Relaxed structures from a DFT study of the reaction Ti(CH3)Cl* → TiCl* + CH3* on Al-terminated Al3Ti(110) precovered with 5.7 Al(CH3) per nm²

They can include metastable forms and reference structures, such as a clean host or a free molecule. Learned potentials proposed many of the starting structures, and made any amorphous part.

A slab (Al74C8H24Ti18), relaxed in rev-vdW-DF2 with the first 48 atoms held:
124
Lattice="10.842 0 0 -2.7105 12.9145 0 0 0 25" pbc="T T F"
Al 1.355 2.152 6
Al 4.066 2.152 6
Al 6.776 2.152 6
Al 9.487 2.152 6
Al -1.355 6.457 6
Al 1.355 6.457 6
Al 4.066 6.457 6
Al 6.776 6.457 6
Al -1.355 10.762 6
Al 1.355 10.762 6
Al 4.066 10.762 6
Al 6.776 10.762 6
Al 0 0 7.355
Ti 2.711 0 7.355
Al 5.421 0 7.355
Ti 8.132 0 7.355
Ti 0 4.305 7.355
Al 2.71 4.305 7.355
Ti 5.421 4.305 7.355
Al 8.132 4.305 7.355
Al 0 8.61 7.355
Ti 2.711 8.61 7.355
Al 5.421 8.61 7.355
Ti 8.131 8.61 7.355
Al 1.355 2.152 8.71
Al 4.066 2.152 8.71
Al 6.776 2.152 8.71
Al 9.487 2.152 8.71
Al -1.355 6.457 8.71
Al 1.355 6.457 8.71
Al 4.066 6.457 8.71
Al 6.776 6.457 8.71
Al -1.355 10.762 8.71
Al 1.355 10.762 8.71
Al 4.066 10.762 8.71
Al 6.776 10.762 8.71
Ti 0 0 10.066
Al 2.711 0 10.066
Ti 5.421 0 10.066
Al 8.132 0 10.066
Al 0 4.305 10.066
Ti 2.71 4.305 10.066
Al 5.421 4.305 10.066
Ti 8.132 4.305 10.066
Ti 0 8.61 10.066
Al 2.711 8.61 10.066
Ti 5.421 8.61 10.066
Al 8.131 8.61 10.066
Al 1.334 2.128 11.446
Al 9.478 2.145 11.438
Al 4.061 2.158 11.396
Al 6.778 2.168 11.384
Al 1.349 6.445 11.444
Al 4.054 6.451 11.414
Al 6.777 6.457 11.415
Al 9.478 6.454 11.395
Al -1.357 10.774 11.431
Al 1.356 10.764 11.378
Al 4.064 10.755 11.377
Al 6.778 10.776 11.441
Ti 2.723 0.016 12.732
Ti 8.115 0.022 12.726
Al 2.686 4.238 12.726
Ti -0.054 4.286 12.712
Ti 5.418 4.3 12.795
Al -0.05 8.623 12.778
Ti 8.118 8.593 12.805
Al 10.839 -0.001 12.862
Al 5.423 0.07 12.852
Al 5.45 8.622 12.854
Al 8.103 4.269 12.967
Ti 2.698 8.613 12.972
Al 4.082 2.11 14.044
Al 6.753 2.138 14.034
Al -1.353 6.453 14.023
Al 1.36 10.944 13.986
Al 4.07 10.958 13.972
Al 1.401 6.194 14.146
Al 4.101 6.319 14.052
Al 6.792 6.447 14.08
Al -1.335 10.746 14.128
Al 6.75 10.753 14.139
Al 9.477 2.124 14.179
Al 1.414 2.165 14.261
Al 1 8.576 15.244
Al 4.061 8.657 15.317
Al -0.026 4.233 15.445
Al 2.894 4.253 15.547
Al -0.408 12.828 15.55
Al 5.86 12.871 15.558
Al 8.147 11.435 16.331
Al 0.013 1.252 16.441
H 4.382 0.651 16.958
H 3.756 12.269 16.998
C 0.806 12.907 17.134
C 4.645 12.903 17.141
H 4.854 4.331 17.235
C -0.797 4.766 17.199
H -0.944 5.858 17.212
C 0.505 8.626 17.159
C 4.601 8.677 17.215
H 7 1.013 17.34
C 3.774 4.135 17.326
H -0.578 8.492 17.291
H 5.695 8.605 17.314
H 9.067 4.285 17.362
H 1.198 11.906 17.378
H 0.789 9.584 17.622
H 1.021 7.813 17.694
H 4.15 7.826 17.748
H 4.274 9.609 17.702
H 3.636 3.134 17.765
H 8.033 9.374 17.898
H 2.982 0.363 18.022
H -0.141 4.504 18.041
H 3.34 4.879 18.013
H 5.171 12.553 18.044
C 8.088 10.462 18.057
C 0.098 1.685 18.38
H 0.926 2.371 18.614
H 7.205 10.76 18.644
H 10.005 2.14 18.739
H -1.856 10.67 18.658
H 0.261 0.755 18.949
